First-principles data

Crystal  System  Theory  Remark  Shortest H(adsorbate)-Ge(surface) bond length [Å]  Largest Δr(Ge–H) upon adsorption [Å]
GeH4 adsorbed on bare Ge(100), with buckled dimers (p(2×2))  coverage 0.78 per nm², intact  r2SCAN+rVV10  at best metastable, as a reacted form is lower in r2SCAN+rVV10  1.96  0.070